Simulation summary

[hybrid DFT (HSE06)] (112̄0) W₂TiSiC₄ surface [No. 156], 8.0 Å slab: calculated band gap = 0.33 eV
[HISS] (112̄0) SrPdF₆ surface [No. 166], 7.3 Å slab: calculated band gap = 5.58 eV
[hybrid DFT (HSE06)] Hf6Zn4InPb [I4/mmm]: calculated band gap = 0.00 eV
[HISS] MgHg₂S₃ [No. 44]: calculated band gap = 1.92 eV
[HISS] Bi₂Sb₂S₃Se₃ [No. 26], nanosheet, 2-layer-thick film: calculated band gap = 1.75 eV
[DFT (LDA)] (110) Ca₃Mg₂Al surface [No. 123], 8.1 Å slab: calculated band gap = 0.00 eV
[r²SCAN+SOC] CdSn₄Se₅ [No. 139]: calculated band gap = 0.00 eV
[DFT (r2SCAN)] Rb2Hg2SnI4 [I4/mmm], (101) surface, 12.5 Å film: calculated band gap = 0.70 eV
[HSE03] CaLa2Zn [Immm]: calculated band gap = 0.00 eV
[HSE06@PBE] zinc-blende AlAs [F-43m]: calculated band gap = 2.09 eV; vs experiment: band gap 2.2 eV (298 K)
[hybrid DFT (HSE06)] La3Cu [Imm2], (100) surface, 3.6 Å film: calculated band gap = 0.00 eV
[DFT (LDA)] Zr₄CN₃ [No. 123]: calculated band gap = 0.00 eV
[HISS+SOC] (110) MgYNiCu surface [No. 216], 11.4 Å slab: calculated band gap = 0.00 eV
[r²SCAN+D3(BJ)+SOC] (010) CsSnFBr₂ surface [No. 11], 10.9 Å slab: calculated band gap = 2.57 eV
[SOGGA] CoNiCu3 [R3m], (11-20) surface, 7.4 Å film: calculated band gap = 0.00 eV
[WC] V5Tl [Cmmm]: calculated band gap = 0.00 eV